Calculated properties

[GGA-PBEsol] ZnLuAlSe4 (zinc lutetium aluminum selenide) in I-4, at 2 gigapascals: dilatation ΔV/V = -15.51 %
[rev-vdW-DF2] Bi4SSe3Te2 in R3m: hole effective mass (harmonic mean over directions) = 0.234 m₀
[MS2] Pb3Sn2Se5 (lead tin selenide) in I4/mmm, +1% (001) biaxial strain: atomic volume = 28 Å^3/atom
[r2SCAN meta-GGA] Ti3Se5 in C2/c, +3.6% uniaxial strain along [010], other dimensions held: mean NN distance = 2.543 Å, minimum first-shell coordination distance d_min of Se = 2.525 Å, longest Se–X distance (X = first-shell neighbor) = 2.685 Å
[PET-MAD-S 1.6 (machine-learned potential)] Sn2C11Si in R3m: atomic volume = 9 Å^3/atom
[PET-OMat-S (machine-learned potential)] Bi3SbV4O16 in P2, -0.8% biaxial strain in the (100) plane: E_strained − E_unstrained = 0.587 meV per atom, ⟨σ_∥⟩ (tension positive) = -0.865 GPa
[r2SCAN meta-GGA] CdSc2SnO6 (cadmium scandium tin oxide) in R3, under uniaxial strain of +1% in the [0001] direction, other dimensions fixed: E_onset (α = 10 μm⁻¹) = 4.438 eV, spectral reflectance at 589 nm = 12.84 %, n at 589 nm = 2.117, k at 589 nm = 0.000, n at 193 nm = 2.443, k at 193 nm = 1.342
[HSE06 hybrid DFT] intermetallic GdSn3 in P4/mmm, under uniaxial strain of -1.5% in the [110] direction, other dimensions fixed: theoretical bandgap energy = 0.0 eV
[PBEsol+D3(BJ)] C6H2Br4 in P2_1/c: theoretical bandgap energy = 3.3 eV
[LDA (VWN)] K2NaBi in P63/mmc: theoretical bandgap energy = 0.0 eV
[GGA-PBEsol] AuAlS2 (gold aluminum sulfide) in P4_2/m (remark: doubtful: it relaxed to a cell whose proportions differ from the given one's by over 8%): ΔH_f = -0.7 eV atom⁻¹
[HSE06 hybrid DFT] intermetallic MgZrZn in P4/nmm: atomic volume = 20 Å^3/atom
[r2SCAN meta-GGA] Ag3TaSSe3 in R3m, +2% biaxial strain in the (11-20) plane: hole effective mass (harmonic mean over directions) = 0.724 m₀, E_strained − E_unstrained = 2.586 meV per atom, ⟨σ_∥⟩ (tension positive) = 0.712 GPa
[PET-OMat-S (machine-learned potential)] In2SSe2 in Immm: G_H = 21.53 GPa, Young's modulus (Voigt–Reuss–Hill average) = 54.64 GPa, isotropic Poisson ratio (VRH) = 0.269, isotropic aggregate V_P = 3.559 km/s, polycrystalline transverse sound velocity = 2.001 km/s, θ_D^el = 224.0 K
[r2SCAN+rVV10] Nb2Mo2Cr6CoNi in P2/m: electronic DOS in a window of about ±0.4 eV centered on the Fermi energy = 1.127 states/eV per atom
[PBEsol+D3] SbNS2Cl6 in Immm, at 8 gigapascals: theoretical bandgap energy = 0.8 eV